First-principles data

Within r²SCAN, BaCa2MgSe4 (Cmcm) is found to have a lattice constant a of 4.280 Å, a lattice constant b of 14.43 Å and a lattice constant c of 14.65 Å.